[rev-vdW-DF2] dissociation of Al(acac)I2* into Al(acac)I* and I* on Al/Sc-terminated Al₃Sc(111), acac: acetylacetonate (remark: this method missed its lab check): activation energy from the adsorbed reactant = 0.16 eV, energy of the activated complex relative to the reactant in the gas phase = -2.17 eV
[r2SCAN+rVV10] the Wulff shape of cubic (fluorite, Fm-3m) CeO2, with water at a chemical potential of -1.0 eV from a free molecule's energy at 0 K, built from the faces (100), (110), (111) (remark: not checked against measurements): area share of the (111) faces = 64 %, area share of the (100) faces = 36 %, area share of the (110) faces = 0.0 %
[harmonic transition-state theory on r2SCAN+rVV10//rev-vdW-DF2] WO* → W* + O* on Si-terminated tetragonal WSi₂(112) (remark: the same calculation in rev-vdW-DF2 missed its lab check on barriers; the saddle has no imaginary mode on a rigid slab; a much lower path may exist): log10(k1/s⁻¹), forward step, T = 200 °C = -5.8, log10(k1/s⁻¹), forward step, T = 300 °C = -2.6, log10(k1/s⁻¹), forward step, T = 400 °C = -0.4
[optB88-vdW//rev-vdW-DF2] reaction Ta((CH3)3CN)(N(CH3)2)3* → Ta((CH3)3CN)(CH3NCH2)(N(CH3)2)2* + H* on Al-terminated Al3Ta(110) (remark: this method puts whole depositions too far uphill): energy change of the surface reaction, each species adsorbed on its own = 0.06 eV